DFT results

We ran optB88-vdW on a Te-on-Se substitution (3-fold site) in ScSe₅ [Cmcm, #63] (substituted fraction x = 1/30) (remark: doubtful) and found that its density of states within about 0.4 eV of the Fermi level is 0.372 states/eV per atom.
We ran HSE06 on the (100) surface of Cu8GaAl2 [P-1] (3.5 Å film) (remark: doubtful: it includes the strain energy of another functional's geometry) and found that its surface energy is 1.53 J/m².
When BeCdSn2P4 [I-4] is calculated with r2SCAN (remark: doubtful), the mean electron effective mass is 0.26 electron masses.
When a neutral Nb-site vacancy (site 2 of 3) in Nb₁₀Si₇ [P-31m, #162] (34-atom simulation cell) is calculated with PBEsol (remark: doubtful: the average over energy may be far from the value at the Fermi level itself, and can even change the other way), the density of states within about 0.4 eV of the Fermi level is 0.511 states/eV per atom.
We ran r2SCAN on the (101) surface plane of Al₄Ta₂Zr [I4/mmm, #139] (12.6 Å slab) and found that its mean distance to the nearest neighbour is 2.678 Å, its distance between the film's outermost nuclei is 10.90 Å and its shortest distance between two atoms is 2.617 Å.
When the (100) surface plane of Ni₃Ge [I4/mmm, #139] (7.2 Å slab) is calculated with HSE06, the density of states within about 0.2 eV of the Fermi level is 0.523 states/eV per atom.
We ran r2SCAN on a neutral Cu-site vacancy (next to 5 Al, 2 Cu and 3 Pt) in Al₄Cu₃Pt₂ [P2/m, #10] (36-atom simulation cell) and found that its density of states within about 0.4 eV of the Fermi level is 0.345 states/eV per atom.
We ran HSE06 on Ge substituting for Cu in Cu2O [Pn-3m] (6.25% Ge) and found that its calculated gap between filled and empty levels is 0.000 eV.
We ran PET-OMAD-S (machine-learned potential) on Ca2ScPd3 [P4/mmm] (remark: without LO-TO splitting) and found that its highest zone-center phonon frequency is 233 cm⁻¹.
When NbCo4Ag [F-43m] is calculated with r2SCAN (remark: doubtful), the orbital moment of the most magnetic element is 0.084 μB.
When Co substituting for Si in Zn2SiO4-V [Imma] (1 in 4) is calculated with HSE06 (remark: doubtful: it includes the strain energy of another functional's geometry), the substitution energy is 6.34 eV.
When SnPbMgSe₃ [P3m1, #156] is calculated with PBEsol, the volume is 25.2 Å³ per atom.
We ran r2SCAN on a Pb-on-Ge substitution in epsilon-Fe₃Ge (substituted fraction x = 1/6) and found that its substitution energy is 1.79 eV.
We ran r2SCAN on a W-on-Nb substitution in NbAsTe [C2/m, #12] (substituted fraction x = 1/10) and found that its lattice constant a is 6.497 Å, its lattice constant b is 12.97 Å, its lattice constant c is 3.671 Å, its mean distance from the doped site to its 9 nearest neighbours is 2.798 Å and its change in volume per atom is -0.417 %.
When a P-on-O substitution (4-fold site) in AuSrO₂ [C2/m, #12] (substituted fraction x = 1/12) is calculated with r2SCAN, the net spin moment of the cell is 1 μB and the largest spin moment on one atom is 0.364 μB.
When a Fe-on-vanadium substitution in Pt₂VS₆ [P-3m1, #164] (substituted fraction x = 1/4) is calculated with rVV10, the density of states within about 0.4 eV of the Fermi level is 0.394 states/eV per atom, the spin polarisation near the Fermi level is 27.81 %, the net spin moment of the cell is 5.428 μB and the largest spin moment on one atom is 2.179 μB.